{"formula": "antipolar orthorhombic (Pbca) Hf0.5Zr0.5O2 with Al on 9.38% of the cation sites and P on 9.38% of the cation sites", "case": "stress-free, one quasi-random Hf13Zr13Al3P3O64 cell", "xc": "r²SCAN+rVV10", "remark": "not checked against measurements", "relative energy with respect to the monoclinic phase [meV per formula unit]": 146.5}
{"formula": "t-phase ZrO2 (space group P42/nmc) with 18.8 cation% Ge", "case": "stress-free, one quasi-random Zr26Ge6O64 cell", "xc": "r2SCAN", "remark": "the same calculation in r2SCAN+rVV10 missed its lab check; the monoclinic phase is strongly distorted", "relative energy with respect to the monoclinic phase [meV per formula unit]": -7.4}
{"formula": "t-phase ZrO2 (space group P42/nmc) with 18.8 cation% Si", "case": "stress-free, one quasi-random Zr26Si6O64 cell", "xc": "LDA", "remark": "the same calculation in r2SCAN+rVV10 missed its lab check; the monoclinic phase is strongly distorted; a more distorted form of the stress-free monoclinic phase is lower; the tetragonal cell is distorted, and is tetragonal only on average", "relative energy with respect to the monoclinic phase [meV per formula unit]": -52.5}
{"formula": "non-polar orthorhombic (Pbcn) Hf0.5Zr0.5O2 with Sn on 37.5% of the cation sites", "case": "stress-free, one quasi-random Sn12Hf10Zr10O64 cell", "xc": "HSE06 on r²SCAN+rVV10 geometries", "remark": "not checked against measurements; the monoclinic phase is strongly distorted", "relative energy with respect to the monoclinic phase [meV per formula unit]": -30.2}